Task: estimate the LDA result for a neutral hydrogen interstitial (H_i) in antimony telluride in R-3m (35-site supercell).
Answer: calculated E_LUMO − E_HOMO 0.000 eV

Task: estimate the LDA result for a nitrogen substitutional (N_C) in carbon in Fmmm (1 of 64 replaced).
Answer: calculated E_LUMO − E_HOMO 0.000 eV

Task: estimate the GGA-PBEsol result for Pb3S2Se in P-3m1.
Answer: calculated E_LUMO − E_HOMO 0.112 eV

Q: What does LDA give for a neutral Ga-on-As antisite (site 2 of 2) in Ga3AlP2As2 in P3m1 (32-atom cell)?
A: The calculated E_LUMO − E_HOMO is 0.000 eV.

Task: estimate the GGA-PBE result for a neutral cadmium-on-mercury antisite (Cd_Hg) in ordered Cd0.5Hg0.5Te in R3m (28-site supercell).
Answer: calculated E_LUMO − E_HOMO 0.000 eV

Q: What does r²SCANh give for an antimony substitutional (Sb_S) in sulfur in P3121 (1 of 27 replaced)?
A: The calculated E_LUMO − E_HOMO is 1.883 eV, the total magnetization of the cell is 1 μB and the largest on-site spin moment is 0.354 μB.